{"formula": "Al3 Fe6 Si2 V1", "sg": "Cmmm, no. 65", "xc": "hybrid DFT (HSE06)", "V/N [Å3/atom]": 11}
{"formula": "Sc1 Sn1 Te1", "sg": "P4/nmm, no. 129", "case": "pressure: 2 GPa", "xc": "hybrid DFT (HSE06)", "V/N [Å3/atom]": 24}
{"formula": "Hf1 Mo1 Se2 Te2", "sg": "P3̄m1, no. 164", "xc": "r2SCAN+rVV10", "V/N [Å3/atom]": 25}
{"formula": "Cl6 Ga1 Mg1 Tl1", "sg": "P312, no. 149", "xc": "PET-OMat-S (machine-learned potential)", "V/N [Å3/atom]": 29}